CH3NH2* → CH2NH2* + H* on the Al-terminated NiAl(100) surface by rev-vdW-DF2 -> C-H bond length in the transition state (breaking bond) 1.47 Å, absolute value of the transition-state imaginary frequency, frozen slab 1334 cm-1, net atomic Bader charges summed over the adsorbate in the transition state -0.80 e, ΔZPE‡ (forward) -0.21 eV
SiO2/4H-SiC stack with (0001) and (000-1) interfaces, C atom (bonded to 1 N at 1.62 Å and 4 Si at 1.84 to 1.88 Å; bonded to the added N; 1.7 Å into the 4H-SiC from the interface at the Si face (0001) of 4H-SiC) at a C dangling bond (backed by three Si, a C adatom over a second-layer C) with N in place of the C (charge +2; 0.1 Å into the 4H-SiC from the interface at the Si face (0001) of 4H-SiC) in a stack by PBEsol ΔSCF on HSE06 geometries (remark: atoms' shifts narrowly missed their lab check; one small model of the interface; a final state kept from drawing electrons into an empty level) -> C 1s XPS chemical shift from the mean binding energy in the defect-free 4H-SiC interior 2.24 eV, initial-state (IS) core-level shift ΔE_IS of C 1s, with the mean binding energy inside defect-free 4H-SiC taken as zero 2.11 eV, final-state contribution to the C 1s core-level shift relative to the mean line inside defect-free 4H-SiC 0.13 eV
the reactant complex of the gas-phase ligand exchange RuOF4 + SiH2Cl2 → RuOClF3 + SiH2ClF, singlet by ωB97X-D3(BJ) -> r(Ru–F) of the scissile bond 1.84 Å, Ru–F Mayer BO (bond cleaved in the reaction) 0.79, r(Si–Cl) of the scissile bond 2.05 Å, Si–Cl Mayer BO (bond cleaved in the reaction) 1.10, d(Ru–Cl) for the bond formed by the reaction 3.70 Å, Mayer bond order (MBO) of the Ru–Cl bond created during the reaction 0.04
TS of the silylation SiH2I2(g) + Si2Cl6(g) → SiH2ISiCl3(g) + SiCl3I(g), reaction path with spin multiplicity 1 by ωB97X-D3(BJ) -> imaginary frequency magnitude 179 cm-1, Hirshfeld charge of the first reactant fragment 0.37 e
(-111) surface of monoclinic ZrO2, hydroxylated with 4.5 bridging OH per nm², reaction O-H* + AlEt3 → O-AlEt2* + C2H6 (first ligand exchange), periodic cell with a 1.33 nm² cross section by r2SCAN+rVV10 -> product bond length r(Al–O) for the newly formed bond 1.75 Å
ordered AlSb0.125As0.875 [F-43m, no. 216], N at an interstitial site, ordered phase of the alloy by DD-RSH-CAM (remark: a lower state may be missing; a charge may not be stable; this method missed its lab check on levels) -> zero-phonon line for hole capture in charge state -1 1.24 eV, d_FC (hole capture, initial charge state -1) 0.40 eV, mean phonon energy of the q → q + 1 hole-capture transition with q = -1 38 meV, lower-bound Huang-Rhys factor for capture of a hole by the defect with charge -1 10.5, classical activation barrier to radiationless hole capture at a centre of charge -1 0.44 eV, photoluminescence peak energy for radiative recombination of a valence-band hole with the defect in charge state -1 0.84 eV
α-cristobalite SiO2(101) with a single-silanol surface concentration of 4.9 × 10¹⁴ cm⁻², reaction Zn-O-H* + TiCl4 → Zn-O-TiCl3* + HCl (next cycle's ligand exchange; following O-H* + ZnMe2 → O-ZnMe* + CH4 and then O-ZnMe* + H2O → O-Zn(OH)* + CH4; the grafted Zn is bonded to one O and one OH of the surface), periodic cell with a 1.63 nm² cross section by HSE06-D3(BJ)//r2SCAN+rVV10 with a ωB97M-V cluster correction (remark: r2SCAN+rVV10 missed its lab check on barriers; other bonds change too) -> E_TS − E_IS (activation barrier from the start of the path) 1.01 eV, E(TS) − E(separated reactants) -0.71 eV, reverse activation energy relative to the adsorbed products 0.24 eV, overall energy barrier including desorption (largest rise from any state to a subsequent one) 1.04 eV
clean Rh(111), Cl atom (bonded to Si, and to Rh of the surface; one of 3 alike) of intact adsorbed SiHCl3, adsorption density 1.01 nm⁻² by RPBE ΔSCF on r2SCAN+rVV10 geometries (remark: its lab check passed, but had no case like this; at best metastable, as a reacted form is lower) -> Cl 2p3/2 binding energy (referenced to the Fermi level, calibrated to one measured line) 200.38 eV